DFT results

G0W0@r2SCAN predicts that Ba₂MgF₆ (space group Fm3̄m) has a min. Eg^dir (G0W0, r2SCAN start) of 10.93 eV and a lowest direct bandgap relative to the fundamental bandgap (one-shot GW from r2SCAN) of 0.00 eV.

G0W0@r2SCAN predicts that LuOCl (space group C2/m) (start: r²SCAN) has a min. Eg^dir (G0W0, r2SCAN start) of 7.34 eV and a lowest direct bandgap relative to the fundamental bandgap (one-shot GW from r2SCAN) of 0.06 eV.

G0W0@r2SCAN predicts that TlSn2IrS6 (space group C2/m) (start: r²SCAN) has a min. Eg^dir (G0W0, r2SCAN start) of 2.29 eV and a lowest direct bandgap relative to the fundamental bandgap (one-shot GW from r2SCAN) of 0.39 eV.

G0W0@r2SCAN gives KPF₆ (space group Cmc2₁) (start: r²SCAN) a min. Eg^dir (G0W0, r2SCAN start) of 13.28 eV and a lowest direct bandgap relative to the fundamental bandgap (one-shot GW from r2SCAN) of 0.02 eV.

G0W0@r2SCAN gives NaBeAs (space group P4/nmm) (start: r²SCAN) a min. Eg^dir (G0W0, r2SCAN start) of 2.53 eV and a lowest direct bandgap relative to the fundamental bandgap (one-shot GW from r2SCAN) of 0.04 eV.

G0W0@r2SCAN gives kalsilite (KAlSiO4) (space group P63) a min. Eg^dir (G0W0, r2SCAN start) of 8.15 eV and a lowest direct bandgap relative to the fundamental bandgap (one-shot GW from r2SCAN) of 0.10 eV.

G0W0@r2SCAN predicts that ordered inverse spinel Mg₂TiO₄ (start: r²SCAN) has a min. Eg^dir (G0W0, r2SCAN start) of 6.08 eV and a lowest direct bandgap relative to the fundamental bandgap (one-shot GW from r2SCAN) of 0.00 eV.

G0W0@r2SCAN gives CsBaF₃ (space group R3c) a min. Eg^dir (G0W0, r2SCAN start) of 9.40 eV and a lowest direct bandgap relative to the fundamental bandgap (one-shot GW from r2SCAN) of 0.00 eV.

G0W0@r2SCAN gives Cs₂Zn₃S₄ (space group C222) a min. Eg^dir (G0W0, r2SCAN start) of 4.25 eV and a lowest direct bandgap relative to the fundamental bandgap (one-shot GW from r2SCAN) of 0.00 eV.

G0W0@r2SCAN gives K₃VO₄ (space group P1̄) (start: r²SCAN) a min. Eg^dir (G0W0, r2SCAN start) of 6.88 eV and a lowest direct bandgap relative to the fundamental bandgap (one-shot GW from r2SCAN) of 0.09 eV.

G0W0@r2SCAN gives CsBr₂F (space group P4/mmm) a min. Eg^dir (G0W0, r2SCAN start) of 4.70 eV and a lowest direct bandgap relative to the fundamental bandgap (one-shot GW from r2SCAN) of 0.09 eV.

G0W0@r2SCAN predicts that PdSeCl (space group C2/m) (start: r²SCAN) has a min. Eg^dir (G0W0, r2SCAN start) of 1.67 eV and a lowest direct bandgap relative to the fundamental bandgap (one-shot GW from r2SCAN) of 0.33 eV.